surface reaction Si₂H₆(ads) → 2 SiH₃(ads) on Ru(0001) with 1.9 preadsorbed acetylacetonate ligands per nm², 1.59 nm² cell, acac: acetylacetonate | rev-vdW-DF2 (remark: this method missed its lab check on clean surfaces' barriers; an adsorbate has partly split; it may split as it lands; the barrier may be too high, as the path starts above the reactants' lowest state; an earlier saddle may be higher) | ETS − EIS, with the adsorbed reactant as initial state: 0.94 eV
dissociation of adsorbed CH₃OH into adsorbed CH₂OH and H on CH₂CHCH₂-precovered Rh(211) (2.8 CH₂CHCH₂ per nm²), slab cell with a surface area of 1.07 nm² | optB88-vdW//rev-vdW-DF2 (remark: the same calculation in rev-vdW-DF2 missed its lab check on clean surfaces' barriers) | ETS − EIS, with the adsorbed reactant as initial state: 0.84 eV | reverse reaction barrier with respect to separately adsorbed products: 0.77 eV | difference in gas-referenced transition-state energy between the covered and clean surfaces (covered − clean): 0.43 eV
reaction Al(hfac)I2* → AlI2* + hfac* on Al/Cu-terminated η2-CuAl(001) (axes b < c < a), hfac: hexafluoroacetylacetonate | optB88-vdW//rev-vdW-DF2 (remark: the same calculation in rev-vdW-DF2 missed its lab check; DFT didn't follow the whole path) | ETS − EIS, with the adsorbed reactant as initial state: 0.57 eV | transition-state energy referenced to the vapour-phase reactant: -2.66 eV
reaction CH3* → CH2* + H* on Si-terminated MnP-type RhSi(011) (axes b < a < c) precovered with 8.8 CH3 per nm², slab cell with a surface area of 1.58 nm² | optB88-vdW//rev-vdW-DF2 (remark: the same calculation in rev-vdW-DF2 missed its lab check on clean surfaces' barriers; the layer rearranges into a lower form than its reference; the layer has a lower arrangement that the search missed; counts from the reactant's rearranged layer; the search may have missed a lower arrangement of the layer) | ETS − EIS, with the adsorbed reactant as initial state: 0.83 eV
reaction Al(EtCp)(CH3)* → Al(EtCp)* + CH3* on Al-terminated Ni2Al3(10-11) | RPBE//rev-vdW-DF2 (remark: an adsorbate's ring lies on the surface, and has nearly left its metal; the barrier may be too low, as DFT didn't follow the whole path) | ETS − EIS, with the adsorbed reactant as initial state: 0.12 eV
splitting of SiHN(CH₃)₂* into N(CH₃)₂* + SiH* on the mixed silicon/titanium-terminated Ti₅Si₃(0001) surface | rev-vdW-DF2 (remark: this method missed its lab check; the program warned about an electronic state) | ETS − EIS, with the adsorbed reactant as initial state: 0.99 eV
the reaction CH3Cl* → CH3* + Cl* on Al-terminated NiAl(100) | RPBE//rev-vdW-DF2 | ETS − EIS, with the adsorbed reactant as initial state: 0.23 eV | transition-state energy referenced to the vapour-phase reactant: 0.22 eV
cyclo[C(CHCH)CHCHCHCH]* → cyclo[C(CHC)CHCHCHCH]* + H* on Al/Ru-terminated RuAl(110) | r2SCAN+rVV10//rev-vdW-DF2 (remark: the same calculation in rev-vdW-DF2 missed its lab check; the slab's lower magnetic state isn't used) | ETS − EIS, with the adsorbed reactant as initial state: 0.51 eV
the reaction Ir(EtCp)(chd)* → Ir(EtCp)* + chd* on Ir(111) precovered with 7.4 O per nm², 1.61 nm² cell, chd: 1,3-cyclohexadiene | rev-vdW-DF2 (remark: this method missed its lab check on clean surfaces' barriers; includes a transfer of charge that depends on the cell, and is probably overstated; an adsorbed state may be short-lived; DFT didn't follow the whole path) | ETS − EIS, with the adsorbed reactant as initial state: 1.22 eV
reaction Al(dmap)* → Al* + dmap* on Al-terminated θ-CuAl2(001) precovered with 2.7 dmap per nm², 1.83 nm² cell, dmap: 1-dimethylamino-2-propoxide | optB88-vdW//rev-vdW-DF2 (remark: the same calculation in rev-vdW-DF2 missed its lab check on clean surfaces' barriers; the surface itself rearranges; the layer rearranges into a higher form than its reference, and a lower one may exist; the search may have missed a lower arrangement of the layer; only an estimate, as no saddle converged) | ETS − EIS, with the adsorbed reactant as initial state: 0.87 eV
N₂H₄* → 2 NH₂* on N(CH₃)₂-precovered Mo(321) (3.6 N(CH₃)₂/nm²), slab cell with a surface area of 1.11 nm² | optB88-vdW//rev-vdW-DF2 (remark: the same calculation in rev-vdW-DF2 missed its lab check on clean surfaces' barriers) | ETS − EIS, with the adsorbed reactant as initial state: 0.36 eV | reverse reaction barrier with respect to separately adsorbed products: 3.50 eV | difference in gas-referenced transition-state energy between the covered and clean surfaces (covered − clean): 0.91 eV
MoN(CO)₂* → Mo(CO)₂* + N* on the Mo/N-terminated β-Mo₂N(001) surface | RPBE//rev-vdW-DF2 | ETS − EIS, with the adsorbed reactant as initial state: 0.77 eV
the reaction Mo(C6H6)2* → Mo(C6H6)* + C6H6* on Si-terminated tetragonal MoSi2(112) precovered with 15.7 Si per nm², 1.65 nm² cell | rev-vdW-DF2 (remark: this method missed its lab check on clean surfaces' barriers; the search may have missed a lower arrangement of the layer; the layer is metastable; the path may rise further; only an estimate, as no saddle converged) | ETS − EIS, with the adsorbed reactant as initial state: 0.32 eV | transition-state energy referenced to the vapour-phase reactant: -0.74 eV
the reaction SiCl2I2* → SiClI2* + Cl* on Ni/Si-terminated NiSi(010) (axes b < a < c) | rev-vdW-DF2 (remark: this method missed its lab check; the path may rise further; only an estimate, as no saddle converged) | ETS − EIS, with the adsorbed reactant as initial state: 0.17 eV | transition-state energy referenced to the vapour-phase reactant: -0.69 eV
the reaction CH3C(CH2)N* → CH3CN* + CH2* on Si-terminated CoSi2(111) precovered with 2.7 Co per nm², 1.12 nm² cell | r2SCAN+rVV10//rev-vdW-DF2 (remark: the same calculation in rev-vdW-DF2 missed its lab check on clean surfaces' barriers; may include the slab's own magnetism) | ETS − EIS, with the adsorbed reactant as initial state: 1.61 eV | reverse reaction barrier with respect to separately adsorbed products: 0.90 eV | difference in gas-referenced transition-state energy between the covered and clean surfaces (covered − clean): 0.47 eV
surface step Hf(N(CH₃)₂)4(NH₃)* → Hf(N(CH₃)₂)4* + NH₃*, HfN(100), Hf/N termination | optB88-vdW//rev-vdW-DF2 (remark: the same calculation in rev-vdW-DF2 missed its lab check) | ETS − EIS, with the adsorbed reactant as initial state: 0.38 eV
decomposition of adsorbed MoF₅ to adsorbed MoF₄ and adsorbed F on silicon-terminated Mo₃Si(110) with 8.9 preadsorbed silicon atoms per square nanometer, slab cell with a surface area of 1.35 nm² | optB88-vdW//rev-vdW-DF2 (remark: the same calculation in rev-vdW-DF2 missed its lab check on clean surfaces' barriers) | ETS − EIS, with the adsorbed reactant as initial state: 0.24 eV | transition-state energy referenced to the vapour-phase reactant: -1.74 eV | difference in gas-referenced transition-state energy between the covered and clean surfaces (covered − clean): 0.95 eV
SiH₃CH₃* splitting into CH₃* and SiH₃* on the (111) facet of C54-TiSi₂, Si-terminated, with 5.9 I per nm² preadsorbed, slab cell with a surface area of 1.36 nm² | RPBE//rev-vdW-DF2 (remark: the layer has a lower arrangement that the search missed; DFT didn't follow the whole path; the reactant is unbound in this method, so this means little) | ETS − EIS, with the adsorbed reactant as initial state: 2.31 eV
the reaction H2* → 2 H* on Co/Si-terminated CoSi(100) precovered with 17.9 H per nm², 1.17 nm² cell | RPBE//rev-vdW-DF2 (remark: getting through the layer probably has a higher barrier) | ETS − EIS, with the adsorbed reactant as initial state: 0.33 eV | reverse reaction barrier with respect to separately adsorbed products: 0.09 eV | transition-state energy referenced to the vapour-phase reactant: 0.35 eV